Calculated properties

r²SCAN+rVV10 gives the reaction Zn* + NbF5(g) → [1 Nb in Zn's place, with 3 F adsorbed]* + ZnF2(g) at a top Zn atom (originally bonded to 3 O) on bare wurtzite ZnO(10-10) (1.34 nm² cell) (remark: not checked against measurements) a reaction energy of the conversion of -0.28 eV.
r²SCAN+rVV10 predicts that the reaction Ga* + SiF4(g) → [1 Si in Ga's place, with 1 F adsorbed]* + GaF3(g) at a top Ga atom (originally bonded to 3 O) on bare (010) surface of β-Ga2O3 (A = 1.37 nm² per surface cell) (remark: not checked against measurements; the surface is metastable, as it has a lower form) has a reaction energy of the conversion of 0.31 eV.
RPBE//r²SCAN+rVV10 gives the reaction Ti* + SiCl4(g) → [1 Si in Ti's place]* + TiCl4(g) at a top Ti atom (originally bonded to 5 O) on bare rutile TiO2(110) (1.15 nm² cell) (remark: not checked against measurements; sensitive to the slab's thickness) a reaction energy of the conversion of -0.36 eV.
r²SCAN+rVV10 gives the reaction Hf* + WF6(g) → [1 W in Hf's place, with 2 F adsorbed]* + HfF4(g) at a top Hf atom (originally bonded to 6 O) on bare monoclinic HfO2(-111) (1.31 nm² cell) (remark: not checked against measurements) a reaction energy of the conversion of -1.45 eV.